DFT results

Within r²SCAN, VMn2Ni9 in P4/mmm, no. 123 (remark: metallic, and in good metals electrons carry most of the heat) is found to have a K/μ of 1.96, a longitudinal elastic wave velocity (v_l) of 6.27 km s⁻¹, a transverse speed of sound of 3.46 km s⁻¹, a v_m of 3.85 km s⁻¹, a Debye temperature of 514 K and a minimum lattice contribution to the thermal conductivity of 1.5 W m-1 K-1.

Within r²SCAN, Pd5Cu2Au in I4/mmm, no. 139 (remark: metallic, and in good metals electrons carry most of the heat) is found to have a K/μ of 3.58, a longitudinal elastic wave velocity (v_l) of 4.43 km s⁻¹, a transverse speed of sound of 2.00 km s⁻¹, a v_m of 2.26 km s⁻¹, a Debye temperature of 276 K and a minimum lattice contribution to the thermal conductivity of 0.79 W m-1 K-1.

Within r2SCAN+rVV10, MnCrTe4 in P2/m, no. 10 (remark: metallic, and in good metals electrons carry most of the heat) is found to have a K/μ of 2.57, a longitudinal elastic wave velocity (v_l) of 2.94 km s⁻¹, a transverse speed of sound of 1.49 km s⁻¹, a v_m of 1.67 km s⁻¹, a Debye temperature of 167 K and a minimum lattice contribution to the thermal conductivity of 0.37 W m-1 K-1.

Within r²SCAN, SrNi2Si2 in Cmcm, no. 63 (remark: metallic, and in good metals electrons carry most of the heat) is found to have a K/μ of 1.52, a longitudinal elastic wave velocity (v_l) of 5.23 km s⁻¹, a transverse speed of sound of 3.10 km s⁻¹, a v_m of 3.43 km s⁻¹, a Debye temperature of 390 K and a minimum lattice contribution to the thermal conductivity of 0.93 W m-1 K-1.

Within r²SCAN, MnNi4Sn in C2/m, no. 12 (remark: metallic, and in good metals electrons carry most of the heat) is found to have a K/μ of 2.48, a longitudinal elastic wave velocity (v_l) of 5.33 km s⁻¹, a transverse speed of sound of 2.73 km s⁻¹, a v_m of 3.06 km s⁻¹, a Debye temperature of 393 K and a minimum lattice contribution to the thermal conductivity of 1.1 W m-1 K-1.

Within r²SCAN, Ag(O2)F in C2221 is found to have a K/μ of 3.88, a longitudinal elastic wave velocity (v_l) of 2.65 km s⁻¹, a transverse speed of sound of 1.16 km s⁻¹, a v_m of 1.31 km s⁻¹, a Debye temperature of 160 K and a minimum lattice contribution to the thermal conductivity of 0.47 W m-1 K-1.

Ba4SrSn5O15 in P4/mmm was studied in r²SCAN, where its K/μ equals 1.57, its longitudinal elastic wave velocity (v_l) equals 6.51 km s⁻¹, its transverse speed of sound equals 3.82 km s⁻¹, its v_m equals 4.24 km s⁻¹, its Debye temperature equals 524 K and its minimum lattice contribution to the thermal conductivity equals 1.4 W m-1 K-1.

CuNO3 in R-3c, no. 167 was studied in r²SCAN, where its K/μ equals 3.68, its longitudinal elastic wave velocity (v_l) equals 5.03 km s⁻¹, its transverse speed of sound equals 2.24 km s⁻¹, its v_m equals 2.53 km s⁻¹, its Debye temperature equals 351 K and its minimum lattice contribution to the thermal conductivity equals 1.1 W m-1 K-1.

Within r2SCAN+rVV10, CrPS4 in C2/m, no. 12 is found to have a K/μ of 1.53, a longitudinal elastic wave velocity (v_l) of 4.58 km s⁻¹, a transverse speed of sound of 2.70 km s⁻¹, a v_m of 3.00 km s⁻¹, a Debye temperature of 327 K and a minimum lattice contribution to the thermal conductivity of 0.75 W m-1 K-1.

Ba3Sr7Ga4 in C2/m, no. 12 was studied in r²SCAN (remark: metallic, and in good metals electrons carry most of the heat), where its K/μ equals 2.74, its longitudinal elastic wave velocity (v_l) equals 2.71 km s⁻¹, its transverse speed of sound equals 1.34 km s⁻¹, its v_m equals 1.51 km s⁻¹, its Debye temperature equals 130 K and its minimum lattice contribution to the thermal conductivity equals 0.25 W m-1 K-1.

K8(H6TeO6)(P8O24)·2H2O in P-1, no. 2 was studied in r²SCAN, where its K/μ equals 2.54, its longitudinal elastic wave velocity (v_l) equals 4.16 km s⁻¹, its transverse speed of sound equals 2.11 km s⁻¹, its v_m equals 2.37 km s⁻¹, its Debye temperature equals 297 K and its minimum lattice contribution to the thermal conductivity equals 0.83 W m-1 K-1.

TaNbAu4 in Cmmm was studied in r²SCAN (remark: metallic, and in good metals electrons carry most of the heat), where its K/μ equals 3.40, its longitudinal elastic wave velocity (v_l) equals 3.81 km s⁻¹, its transverse speed of sound equals 1.75 km s⁻¹, its v_m equals 1.98 km s⁻¹, its Debye temperature equals 227 K and its minimum lattice contribution to the thermal conductivity equals 0.61 W m-1 K-1.

ZrFeSi in P4/nmm, no. 129 was studied in r²SCAN (remark: metallic, and in good metals electrons carry most of the heat), where its K/μ equals 1.73, its longitudinal elastic wave velocity (v_l) equals 6.49 km s⁻¹, its transverse speed of sound equals 3.71 km s⁻¹, its v_m equals 4.12 km s⁻¹, its Debye temperature equals 490 K and its minimum lattice contribution to the thermal conductivity equals 1.2 W m-1 K-1.

Within r2SCAN+U, K3CaCe2O6 in C2/m is found to have a K/μ of 1.81, a longitudinal elastic wave velocity (v_l) of 5.55 km s⁻¹, a transverse speed of sound of 3.13 km s⁻¹, a v_m of 3.48 km s⁻¹, a Debye temperature of 403 K and a minimum lattice contribution to the thermal conductivity of 0.99 W m-1 K-1.

Na6MnO4 in P63mc was studied in r2SCAN+U, where its K/μ equals 2.23, its longitudinal elastic wave velocity (v_l) equals 5.68 km s⁻¹, its transverse speed of sound equals 3.01 km s⁻¹, its v_m equals 3.36 km s⁻¹, its Debye temperature equals 421 K and its minimum lattice contribution to the thermal conductivity equals 1.1 W m-1 K-1.

YFe(AsO4)2 in I-4m2, no. 119 was studied in r2SCAN+U, where its K/μ equals 2.35, its longitudinal elastic wave velocity (v_l) equals 6.81 km s⁻¹, its transverse speed of sound equals 3.55 km s⁻¹, its v_m equals 3.97 km s⁻¹, its Debye temperature equals 516 K and its minimum lattice contribution to the thermal conductivity equals 1.5 W m-1 K-1.